Computed values

Within DD-PBE0 on HSE06 geometries, the complex formed by substitutional Sc on the Si site and substitutional vanadium on the Si site in 4H-SiC (4H polytype, charge +1, spin 1/2, on the quasi-cubic site of Si and the quasi-cubic site of Si, about C1 symmetry, nucleus: Si with 4 C at 1.86 to 1.88 Å, 1.86 Å from the atom with the most spin, mean of 2 alike) is found to have a N↑ − N↓ in the atom's Voronoi cell of 0.004 electrons.

Ni_{Y} in cubic Y2O3 (charge -2, spin 1/2, on the Y site with 6 O at a mean 2.28 Å, about C1 symmetry, nucleus: Y with 6 O at 2.21 to 2.35 Å, 3.21 Å from the atom with the most spin) was studied in PBEsol on HSE06 geometries, where its N↑ − N↓ in the atom's Voronoi cell equals -0.008 electrons.

Within PBEsol on HSE06 geometries, Y_{Hf}-Y_{Hf} in polar orthorhombic HfO2 (Pca21, No. 29) (charge -1, spin 1/2, about C1 symmetry, nucleus: Y with 8 O at 2.15 to 3.02 Å, part of the defect, 2.38 Å from the atom with the most spin) (remark: this charge is never the stable one; the electron may be partly the host's own) is found to have a N↑ − N↓ in the atom's Voronoi cell of -0.002 electrons.

Within HSE06 hybrid DFT, Ga_{Sn}-In_{Sn} in cassiterite (SnO2) (charge -1, spin 1/2, about Cs symmetry, nucleus: Sn with 6 O at 2.06 to 2.08 Å, 4.79 Å from the atom with the most spin, mean of 2 alike) is found to have a N↑ − N↓ in the atom's Voronoi cell of 0.000 electrons.

Cl_{O}-N_{O} in monoclinic ZrO2 (charge -1, spin 1/2, on the O site with 4 Zr at a mean 2.21 Å and the O site with 3 Zr at a mean 2.09 Å, about C1 symmetry, nucleus: Zr with 7 O at 2.06 to 2.30 Å, 5.56 Å from the atom with the most spin) was studied in r²SCAN on HSE06 geometries, where its N↑ − N↓ in the atom's Voronoi cell equals 0.007 electrons.

Within DD-PBE0 on HSE06 geometries, Al_{Si}-Te_{Si} in Si (charge 0, spin 1/2, about C3v symmetry, nucleus: Si with 4 Si at 2.36 Å, 4.49 Å from the atom with the most spin, mean of 3 alike) (remark: the cell is far too small for this state) is found to have a N↑ − N↓ in the atom's Voronoi cell of 0.003 electrons.

Ga on Hf's site next to a vacancy of O in HfZrO4 (Pc) (polar orthorhombic phase, Hf and Zr in alternate (001) planes, charge +2, spin 1/2, on the O site with 2 Hf and 1 Zr at a mean 2.11 Å, about C1 symmetry, nucleus: Ga with 5 O at 1.88 to 2.12 Å, part of the defect, 2.01 Å from the atom with the most spin) was studied in PBEsol on HSE06 geometries, where its N↑ − N↓ in the atom's Voronoi cell equals -0.008 electrons.

Within r²SCAN on HSE06 geometries, Mn_{Al} in alpha-Al2O3 (R-3c, No. 167) (charge 0, spin 2, about C1 symmetry, nucleus: Al with 6 O at 1.85 to 1.97 Å, 2.81 Å from the atom with the most spin) is found to have a N↑ − N↓ in the atom's Voronoi cell of 0.002 electrons.

Pt_{Ga} in GaAs (charge -2, spin 1/2, about Cs symmetry, nucleus: Ga with 4 As at 2.44 to 2.48 Å, 4.02 Å from the atom with the most spin, mean of 2 alike) was studied in HSE06 hybrid DFT, where its N↑ − N↓ in the atom's Voronoi cell equals 0.019 electrons, its spin-up minus spin-down s occupation in the atom's PAW sphere equals 0.003 electrons, its l = 1 component of the spin population in the atom's PAW sphere equals 0.004 electrons and its d-projected spin magnetization within the atom's PAW sphere equals 0.005 electrons.

N_{O}-V_{O} in hexagonal La2O3 (charge 0, spin 1/2, on the O site with 6 La at a mean 2.73 Å and the O site with 4 La at a mean 2.39 Å, about Cs symmetry, nucleus: La with 6 O at 2.30 to 2.71 Å, 3.91 Å from the atom with the most spin, mean of 2 alike) was studied in r²SCAN on HSE06 geometries, where its N↑ − N↓ in the atom's Voronoi cell equals 0.130 electrons.

Within PBEsol on HSE06 geometries, Ti_{i} in Ge (at the measured lattice, charge +2, spin 1, about C3v symmetry, nucleus: Ge with 4 Ge at 2.43 to 2.52 Å and 1 Ti at 2.61 Å, 2.61 Å from the atom with the most spin) is found to have a N↑ − N↓ in the atom's Voronoi cell of 0.053 electrons.

Within r²SCAN on HSE06 geometries, Ga_{Si}-K_{i} in quartz (SiO2) (P3221, No. 154) (charge +1, spin 1/2, about C1 symmetry, nucleus: Si with 4 O at 1.59 to 1.63 Å, 3.89 Å from the atom with the most spin) (remark: HSE06, which gave the structure, may spread the hole too far) is found to have a N↑ − N↓ in the atom's Voronoi cell of 0.000 electrons.